Simulation summary

Calculations on SiI3OH adsorbed on Si-terminated t-WSi2(112) with detailed balance with unit sticking on r2SCAN+rVV10//rev-vdW-DF2 (remark: the same calculation in rev-vdW-DF2 missed its lab check on binding energies) yield a log10 of the desorption rate constant in s⁻¹ at 200 °C of 9.2, a log10 of the desorption rate constant in s⁻¹ at 300 °C of 10.7 and a log10 of the desorption rate constant in s⁻¹ at 400 °C of 11.7.
Calculations on the etch step CH3Cl(g) → CH3 (on 1 O) + Cl (on 1 Hf) (CH3Cl breaking its C-Cl bond) on bare monoclinic HfO2(-111) (1.31 nm² cell) with ωB97M-V//r2SCAN+rVV10 (remark: not checked against measurements) yield a barrier height measured from the adsorbed state of 1.46 eV, a transition state energy with respect to the separated reactants of 0.66 eV, an energy barrier for the back reaction of 2.68 eV and an overall barrier height, max(E_j − E_i) for state j after state i of 1.46 eV.
Calculations on the reaction [C5H4N]* + Hf(NEtMe)4 → NEtMe* + [C5H4N]Hf(NEtMe)3* (Hf(NEtMe)4 = tetrakis(ethylmethylamido)hafnium) at a full inhibitor layer of pyridine (bound by pyridine → C5H4N* + ½ H2; 4.7 per nm²) on clean (111) facet of Cu (1.48 nm² periodic slab, gas held at 10 Pa) with transition-state theory on r2SCAN+rVV10 (remark: not checked against measurements; a surface atom is drawn up, over an unknown barrier; from a constrained structure, not a true saddle; the final products' energy is unknown; with estimated vibrations) yield a log10 of the net turnover frequency in s⁻¹ at 150 °C, neglecting competing reactions of -42.2, a log10 of the net turnover frequency in s⁻¹ at 250 °C, neglecting competing reactions of -34.9 and a log10 of the net turnover frequency in s⁻¹ at 350 °C, neglecting competing reactions of -30.0.
With r2SCAN+rVV10, we obtain for the etch step (*Si)2(*SiH)GeF + HF(g) + H2O(g) → (*Si)(*SiH)GeF2 + *SiH + H2O(g) (HF breaking the Ge-Si back bond, with H2O as the proton's relay; Ge in place of the reacting Si atom) on silicon (100)-(2×1) with a single hydrogen on each dimer atom (1.18 nm² surface cell) (remark: this method missed its lab check on barriers) a barrier height measured from the adsorbed state of 1.81 eV, a transition state energy with respect to the separated reactants of 0.75 eV and a barrier for the reverse step, starting from the adsorbed products of 1.29 eV.
Calculations on an In atom (neighbours O at 2.11, 2.16, 2.19, 2.30, 2.31 and 2.33 Å; nearest metal Zn at 3.01 Å; 4.56 Å from the defect) at an O vacancy (charge +1; the missing O was bonded to 1 Ga and 2 Zn; nearest metals Zn at 1.8 Å, Ga at 1.9 Å, Zn at 2.3 Å, Zn at 3.5 Å and Zn at 3.6 Å) in In-Ga-Zn oxide (amorphous, 1:1:4 metal atomic ratio) with DFT-r2SCAN (remark: not checked against measurements; a learned potential made the glass; this method's Ga and In couplings were 30 to 70% too small in two measured radicals; the isotropic part lacks core polarization; this form is never the stable one in HSE06) yield a ¹¹⁵In isotropic hyperfine coupling constant of 51.4 MHz, an A_min(¹¹⁵In) (hyperfine principal value of smallest magnitude) of 48.3 MHz, a principal ¹¹⁵In hyperfine coupling constant of intermediate magnitude of 48.8 MHz and a principal ¹¹⁵In hyperfine coupling constant of greatest magnitude of 57.0 MHz.
With RPBE//rev-vdW-DF2, we obtain for the reaction 5 IrSi(s) + Ir(acac)3(g) → 2 Ir3Si(s) + 3 SiO2(s) + 39/4 C(s) + 21/4 CH4(g) (acac: acetylacetonate) (remark: this method missed its lab check, putting depositions too far uphill) an electronic reaction energy ΔE_r of -13.31 eV, a ΔG_rxn (200 °C, each gas at 1 bar) of -15.44 eV, a ΔG_rxn (300 °C, each gas at 1 bar) of -15.81 eV and a ΔG_rxn (400 °C, each gas at 1 bar) of -16.16 eV.
Calculations on a pair of neutral Ba and Pt atoms in vacuum (collision treated classically, repulsive wall only, lowest state found, as a function of relative translational energy) with scalar-relativistic r2SCAN (remark: not checked against measurements) yield a cross section for momentum transfer at an energy of 100 eV of 5.60 Å², a cross section for momentum transfer at an energy of 300 eV of 3.82 Å², a cross section for momentum transfer at an energy of 1000 eV of 2.27 Å² and a cross section for momentum transfer at an energy of 3000 eV of 1.28 Å².
Calculations on gaseous ZnCl2 (name: zinc dichloride) with ωB97X-D3(BJ) yield a Hirshfeld charge on Zn of 0.56 e and a Hirshfeld atomic charge of each Cl of -0.28 e.
Calculations on the nitrogen self-interstitial (N(i)) in wurtzite GaN (charge +1, spin 1, about Cs symmetry, nucleus: N with 4 Ga at 1.91 to 1.96 Å, 2.87 Å from the atom with the most spin, mean of 4 alike) with DFT-HSE06 yield a ¹⁴N Fermi contact hyperfine constant of 3.42 MHz, a dipolar hyperfine coupling T of ¹⁴N (A∥ = A_iso + 2T) of 0.89 MHz, a C_Q(¹⁴N) of 0.49 MHz, an EFG asymmetry parameter η of 0.87, a Voronoi spin population of the atom of 0.030 electrons and a s contribution to the site's PAW-sphere spin magnetisation of 0.003 electrons.
Calculations on a free-standing (10-10) film of 12 cation layers cut from α (corundum, R-3c) Al2O3 (indexed on a 4.8 × 4.8 × 13.0 Å cell, with 2 H2O taken up on each face per 62 Å² cell) with r2SCAN+rVV10 (remark: not checked against measurements) yield an effective coordination number (ECoN) of cation layer 1, counted from the surface (average of the two surfaces) of 4.6, an effective coordination number (ECoN) of cation layer 2, counted from the surface (average of the two surfaces) of 5.5, an effective coordination number (ECoN) of cation layer 3, counted from the surface (average of the two surfaces) of 5.6, an effective coordination number (ECoN) of cation layer 4, counted from the surface (average of the two surfaces) of 5.8, an effective coordination number (ECoN) of cation layer 5, counted from the surface (average of the two surfaces) of 5.8 and an effective coordination number (ECoN) of cation layer 6, counted from the surface (average of the two surfaces) of 5.8.
With HSE06-D3//r2SCAN+rVV10, we obtain for MeSH adsorbed on amorphous SiO2 with 4.1 Si-CH3 per nm² (coverage 0.69 per nm², intact) (remark: not checked against measurements; one small patch, and a learned potential made the glass) an E_ad (negative values indicate attraction to the surface) of -0.55 eV.
With r2SCAN+rVV10, we obtain for a 2-atom Zn cluster on W(110) (lowest flat-lying form) a closest Zn···Zn contact within the cluster of 2.63 Å, a nearest-neighbor distance to a surface W atom of 2.57 Å, an overall charge state of the cluster from Bader charge analysis of -0.16 e, a cluster net spin magnetic moment from Hirshfeld analysis of 0.0 Bohr magnetons and an adhesion energy relative to the free cluster frozen in its supported geometry (positive = bound) of 4.08 eV.
With r2SCAN+rVV10, we obtain for a 6-atom W cluster on Ir(111) (unreacted with the surface) (remark: this method missed its lab check; a larger cell may hold a lower, longer shape) an energy of the heaped or upright form less the flat-lying form of 0.82 eV.
Calculations on the gas-phase reaction Ni(CO)3(N2) → Ni(CO)3 + N2 with a collision-limit estimate on ωB97M-V//PBE0-D3(BJ) (remark: not checked against measurements; at the collision or kT/h limit) yield an upper limit of log10 k∞ (k∞ in s⁻¹) at 200 °C of 13.0, an upper limit of log10 k∞ (k∞ in s⁻¹) at 300 °C of 13.1 and an upper limit of log10 k∞ (k∞ in s⁻¹) at 400 °C of 13.1.
With binary-encounter-Bethe (BEB) theory on Hartree-Fock orbitals with an ωB97M-V threshold, we obtain for gaseous SeH(NH2) (name: amidohydridoselenium) (remark: not checked against measurements) a maximum total EI cross section of 7.10 Å² and an electron energy at the peak of the ionisation cross section of 66 eV.
Calculations on a C atom (bonded to 3 H and C; one of 2 alike) of intact adsorbed tricarbonyl(2,3-dimethylbutadiene)ruthenium on bare Ru(0001) (coverage 0.99 per nm²) with r2SCAN on r2SCAN+rVV10 geometries (remark: at best metastable, as a reacted form is lower) yield a ground-state q_Bader(C) of 0.00 e.
Calculations on a gain peak (mostly the antisymmetric C-H stretch of CH3 bonded to N; the highest in wavenumber of 3 such) in the infrared difference spectrum (after less before, reacting groups only, field normal to the surface, 20 cm-1 line width) of the step O-H* + Hf(NMe2)4 → O-Hf(NMe2)3* + HNMe2 on Ge(100)-(2×1), with one OH and one H on each dimer, and every OH on the same side of the row (1.3 nm² cell) with r2SCAN+rVV10 (remark: not checked against measurements; this method's intensities are noisy on Si and Ge, and weak ones by twofold or more; the product may have lower forms) yield a gain in integrated IR intensity per cell, taken as that of one line of matching height of 5.9 km/mol.
Calculations on F migration by the interstitial mechanism in C in Fd-3m (path: the lowest for long-range travel, charge +1) with DFT-PBEsol (remark: a change of spin could lower the barrier) yield an E_mig of 3.40 eV.
With HSE06 on r2SCAN geometries, we obtain for a Ga atom (bonded to 4 O; 2.31 Å from the defect) at an O vacancy (charge +2; the missing O was bonded to 3 Ga; nearest metals Ga at 2.3 Å, Ga at 2.3 Å, Ga at 2.6 Å, Ga at 2.8 Å and Ga at 3.5 Å) in amorphous GaZnO_x (Ga/Zn = 5/1) (remark: such values missed their lab check; a learned potential made the glass) a C_Q(⁷¹Ga) of -31.9 MHz.
Calculations on AlB2 in P6/mmm (Fuchs–Sondheimer p = 0, no grain-boundary scattering, averaged over orientations) with RPBE + a Boltzmann size-effect model (remark: not checked against measurements; its bulk resistivity comes from a calculation that missed its lab check) yield a 295 K resistivity of a square nanowire, 5 nm × 5 nm cross-section of 22.9 micro-ohm cm, a 295 K resistivity of a square nanowire, 10 nm × 10 nm cross-section of 13.5 micro-ohm cm, a 295 K resistivity of a square nanowire, 20 nm × 20 nm cross-section of 8.65 micro-ohm cm and a 295 K resistivity of a square nanowire, 50 nm × 50 nm cross-section of 5.70 micro-ohm cm.
Calculations on polar orthorhombic (Pca21) HfO2 with In on 12.5% of the cation sites and Nb on 12.5% of the cation sites (zero stress, single Hf24In4Nb4O64 SQS, homogeneous polarization switching via Pbcm, O ions crossing the cation planes) with r2SCAN+rVV10 yield an anion switching displacement relative to the cations (mean) of 0.693 Å and an effective charge of an anion over its travel of -2.03 e.
Calculations on Hf0.5Zr0.5O2:V,N (P21/c monoclinic) with 6.25% cation-site V and 3.12% anion-site N (unstressed, disorder represented by a single Hf15Zr15V2O62N2 quasirandom cell) with r2SCAN+rVV10 yield an effective coordination number of O of 3.4, an average bond distance of O to its bonded neighbors of 2.124 Å, an effective coordination number of N of 1.0 and an average bond distance of N to its bonded neighbors of 1.616 Å.
With DFT-r2SCAN, we obtain for an In atom (bonded to 5 O; 3.66 Å from the defect) at an O vacancy (charge +2; the missing O was bonded to 1 In and 3 Zn; nearest metals Zn at 2.2 Å, In at 2.2 Å, Zn at 2.4 Å, Zn at 2.5 Å and Zn at 3.3 Å) in am-InGaZnO4 (remark: not checked against measurements; a learned potential made the glass; without the cell's charged background, about 0.2 eV higher per unit of positive charge; with the core hole its sign may differ) an initial-state In 1s binding energy relative to the average for indium in the defect-free film of 0.23 eV and an In 1s BE shift (initial state only, same atom, defective minus pristine) of 0.28 eV.
Calculations on the Si(NH2)2F-N(SiH3)2 + H3O⁺ acid hydrolysis reaction in water (Si–N cleavage, silicon nitride cluster model) (microsolvated by 3 extra waters, 1 mol/L etchant, associative route) with ωB97M-V/SMD//B3LYP-D4 (remark: this method missed its lab check) yield a Gibbs free energy of association of the separated reactants into the reactant complex at 25 °C of 10.3 kJ/mol, a G(TS1) − G(separated reactants) for Si–O formation at 25 °C of 22.1 kJ/mol, a G(first intermediate, adduct) − G(separated reactants) at 25 °C of -3.1 kJ/mol, a G(TS2) − G(separated reactants) for H transfer at 25 °C of 7.8 kJ/mol, a ΔG(separated reactants → adduct Int2) at 25 °C of 3.2 kJ/mol and a free energy of adduct intermediate IM3 with respect to the isolated reactants at 25 °C of -57.4 kJ/mol.